Computed values

Te (tellurium) (R-3), interstitial lithium, under the most favorable growth conditions for the defect; r2SCAN+rVV10 with HSE06 band edges; formation energy with Fermi level at valence band top (charge +1) -0.41 eV; formation energy with Fermi level at valence band top (charge 0) 0.48 eV
beta-beryllium oxide, sulfur on the oxygen site; r2SCAN with HSE06 band edges; unpaired electrons (charge +3) 1; unpaired electrons (charge +1) 1; unpaired electrons (charge 0) 0.00
LaSe<sub>2</sub> (lanthanum diselenide) (P2<sub>1</sub>/c), (10-1) surface plane, La termination above Se, from the bulk band edges; HSE06 hybrid DFT; ionization potential 4.51 eV
Mg2SnS4 (Pnma), Sn on S's site, site 8d at 0.17 0.5 0.24, in the growth that favours it most; r2SCAN with HSE06 band edges; formation energy with Fermi level at valence band top (charge +4) -1.37 eV; formation energy with Fermi level at valence band top (charge +3) -1.38 eV; formation energy with Fermi level at valence band top (charge +2) -0.62 eV; formation energy with Fermi level at valence band top (charge 0) 3.52 eV
Pd5Te (C2/m), neutral Te vacancy, Te-rich; r2SCAN meta-GGA (remark: ends as Pd on Te's site beside a vacancy of Pd); unrelaxed formation energy 2.94 eV; change of net moment 0.0 μB
NaV3(PO4)3 (Ima2); r2SCAN meta-GGA; net moment 0.00 μB per atom
ferroelectric orthorhombic hafnium oxide, hafnium monovacancy neighboring an oxygen monovacancy; HSE06 hybrid DFT (remark: v_Hf–v_O(-4) may not be converged); metastable transition level above valence band (-4/-5) 5.82 eV; metastable transition level below conduction band (-4/-5) 0.27 eV
strontianite (strontium carbonate), (001) surface plane, SrO termination above 2 O, from the bulk band edges; HSE06 hybrid DFT; electron affinity -0.63 eV
Rb2Ag4S3 (C2/m), self-trapped hole; r2SCAN meta-GGA (remark: no self-trapped carrier was found); trapping energy 0.00 eV
MnFeSi (P-62m), (11-21) surface, ending in 2 Si over 2 Mn; r2SCAN meta-GGA; work function 4.65 eV
epsilon-bismuth oxide, carbon on the oxygen site, on the 8e position, fractional coordinates 0.13, 0.06, 0.83; HSE06 hybrid DFT (remark: further charges may be stable); transition level above valence band (+4/-2) 2.51 eV; transition level below conduction band (+4/-2) 0.76 eV
CaMg(AsO4)F (C2/c), As vacancy; r2SCAN with HSE06 band edges; transition level above valence band (0/-1) 3.60 eV; transition level below conduction band (0/-1) 2.72 eV; transition level above valence band (-1/-2) 4.07 eV; transition level below conduction band (-1/-2) 2.25 eV; transition level above valence band (-2/-3) 4.27 eV; transition level below conduction band (-2/-3) 2.05 eV
Cd<sub>3</sub>(AsO<sub>4</sub>)<sub>2</sub> (cadmium arsenate) (P2<sub>1</sub>/c), indium on the cadmium site, 4e site at (0.05, 0.12, 0.16), most favorable growth conditions for the defect; r2SCAN with HSE06 band edges; formation energy with Fermi level in mid gap -0.73 eV
MgHg2S3 (Imm2), (010) surface, ending in HgS over MgS, from the bulk band edges; HSE06 hybrid DFT; electron affinity 5.16 eV
rhombohedral bismuth telluride (R-3m), iodine on the tellurium site, Wyck. 6c, x/a = 0, y/b = 0, z/c = 0.21; HSE06 hybrid DFT (remark: further charges may be stable); transition level above valence band (+1/0) 0.87 eV; transition level below conduction band (+1/0) 0.00 eV
Ag<sub>2</sub>SnTe<sub>2</sub>S (Cmc2<sub>1</sub>), nitrogen on the tellurium site, under the most favorable growth conditions for the defect; r2SCAN+rVV10 with HSE06 band edges; formation energy with Fermi level at valence band top (charge +1) 4.27 eV; formation energy with Fermi level at valence band top (charge 0) 3.70 eV; formation energy with Fermi level at valence band top (charge -1) 3.98 eV
α-alumina, interstitial ruthenium, under the most favorable growth conditions for the defect; r2SCAN with HSE06 band edges (remark: further charges may be stable); formation energy with Fermi level in mid gap 8.23 eV
Ba<sub>8</sub>Ni<sub>6</sub>N<sub>7</sub> (C2/c), (11-1) surface plane, Ni (out of BaNi) termination above a half-occupied layer of Ba, Ba (out of BaNi) and N; r2SCAN meta-GGA; moment within spheres of topmost atoms (Ni) 0.08 μB
alpha-bismuth niobate, neutral bismuth monovacancy, Bi-rich limit; r2SCAN meta-GGA; defect formation energy 6.78 eV
YCo<sub>2</sub>Ge<sub>2</sub> (I4/mmm), (103) surface plane, Co termination above Ge; r2SCAN meta-GGA; work function 4.32 eV
ThS<sub>2</sub>Cl<sub>2</sub> (C2/m); r2SCAN+rVV10; volume 28.1 Å³ per atom
CaCu<sub>2</sub>Sn<sub>2</sub> (C2/m), (100) surface plane, Ca termination above Sn; r2SCAN meta-GGA; work function 2.29 eV
HfZr3S8 (R-3m); r2SCAN+rVV10; exfoliation energy 16.0 meV/Å²; exfoliation energy 62 meV/atom; exfoliation energy from a better stacking 17.9 meV/Å²; layer ionisation energy 6.77 eV
AgIn<sub>0.633</sub>Al<sub>0.367</sub>O<sub>2</sub> (R-3m), random solid solution; r2SCAN meta-GGA; energy of formation -1.55 eV per atom
TiV<sub>2</sub>N (P4/nmm), (100) surface plane, TiV<sub>2</sub>N termination above TiV<sub>2</sub>N; r2SCAN meta-GGA; tensile surface stress averaged over directions 1.4 N/m
Sm<sub>2</sub>Ti<sub>2</sub>O<sub>5</sub>S<sub>2</sub> (I4/mmm), thulium on the samarium site, under the most favorable growth conditions for the defect; r2SCAN with HSE06 band edges; formation energy with Fermi level at valence band top (charge +1) -0.05 eV; formation energy with Fermi level at valence band top (charge 0) 0.05 eV
PrV<sub>2</sub>Al<sub>20</sub> (Fd-3m), (110) surface plane, 1.5 Al (out of 5 Al) termination above a half-occupied layer of VAl, 2 Al, 3.5 Al (out of 5 Al) and PrVAl<sub>5</sub>; r2SCAN meta-GGA; tensile surface stress averaged over directions 1.8 N/m
Na<sub>4</sub>CdU<sub>3</sub>N<sub>8</sub> (R-3m), magnesium on the sodium site, lattice site 3a (0 0 0), host decomposition products as atomic reservoirs; r2SCAN with HSE06 band edges (remark: further charges may be stable); formation energy with Fermi level at valence band top (charge +1) -0.84 eV; formation energy with Fermi level at valence band top (charge 0) 1.07 eV
(V<sub>0.875</sub>Nb<sub>0.125</sub>)<sub>2</sub>O<sub>5</sub> (C2/c), random solid solution; r2SCAN meta-GGA; mixing energy 4.9 meV/atom; interaction parameter 0.158 eV per shared site; density 4.36 g/cm³; volume above Vegard's law 0.5 %
trirutile zinc tantalate, tantalum on the zinc site; DD-RSH-CAM (remark: further charges may be stable); transition level above valence band (+3/+2) 4.54 eV; transition level below conduction band (+3/+2) 0.92 eV; transition level above valence band (+2/-1) 4.65 eV; transition level below conduction band (+2/-1) 0.81 eV
Ti<sub>2</sub>Pt<sub>2</sub>SnSi (Pm), gallium on the silicon site, Wyckoff position 1a (0.25, 0, 0.24); HSE06 hybrid DFT; transition level above valence band (0/-1) 0.03 eV; transition level below conduction band (0/-1) 1.41 eV
Cu<sub>2</sub>ZnSiTe<sub>3</sub>S (Cm), zinc monovacancy, under the most favorable growth conditions for the defect; r2SCAN with HSE06 band edges (remark: further charges may be stable); formation energy with Fermi level at valence band top (charge -1) 1.24 eV; formation energy with Fermi level at valence band top (charge -2) 1.39 eV